First-principles data

We ran PBEsol on NaCuH2S2 (space group C2, no. 5) (remark: without LO-TO splitting) and found that its highest-frequency Γ mode without LO–TO splitting is 2379 cm-1. We ran PBE on the cobalt platinum nickel silicide CoPtNi6Si4 (space group Pm, no. 6) (ε = +1.6% along [010], all other strain components zero) and found that its mean nearest-neighbour distance is 2.337 Å, its shortest Co–neighbor distance in the first coordination shell is 2.323 Å and its longest Co–neighbour distance in the first coordination sphere is 2.851 Å. When the lutetium cobalt boride LuCo2B (space group P6222, no. 180) is calculated with PBE, the maximum local spin moment is 0.000 μB. We ran r2SCAN+D3(BJ) on BiCl (space group C2/m) and found that its CBM effective mass is 0.21 m_0.